{"compound": "SrFe2OS2", "space_group": "Pmmn", "system": "(031) surface, ending in half a plane of O over 2 S, from the bulk band edges", "method": "DFT (r2SCAN)", "ionization energy [eV]": 4.51}